Crystal  Space group  Case  Functional  Remark  Result
(001)-oriented GaAlS3 surface  C2/m  13.5 Å film  AM05  doubtful: it includes the strain energy of another functional's geometry  surface energy per unit area 0.66 J m-2
ZnSnP2 (zinc tin phosphide)  P-4m2  neutral missing Sn atom (VSn), 32-atom cell  DFT-r2SCAN  doubtful: the moment doesn't fit the electron count, so bands are partly filled on this k-mesh  calculated energy gap between occupied and unoccupied states 0.000 eV
Ti2AlN  P63/mmc  neutral O at an interstitial site (O_i), 32-atom cell, from the pure elements  DFT-r2SCAN  doubtful  defect formation enthalpy ΔH_f -3.75 eV
PtPdSi  I-4m2  neutral Pt-on-Si antisite defect (PtSi), under +3% of biaxial strain in the (001) plane, 24-atom cell  DFT-PBEsol  -  N(E) within ~0.4 eV of E_F 0.427 states/eV per atom
HfZrSe4  -  neutral missing Hf atom (VHf) in a sheet, 24-atom cell  HSE03  -  largest single-site spin moment (m_max) 0.000 μB
Mo4S5Se3  P3m1  As substituting for S (site 3 of 5), 20% As  PBE+D3(BJ)  doubtful  calculated maximum bandgap in the neighbourhood of the Fermi energy 0.277 eV
FePtNi  P3m1  -  DFT-r2SCAN  -  N(E) within ~0.4 eV of E_F 0.799 states/eV per atom; spin polarisation in the vicinity of the Fermi level -60.29 %; largest single-site spin moment (m_max) 3.054 μB
RuFe  -  (110) film, about 8 Å thick, with Os for the outermost Ru  DFT-PBE  -  net spin moment 1.23 μ_B/atom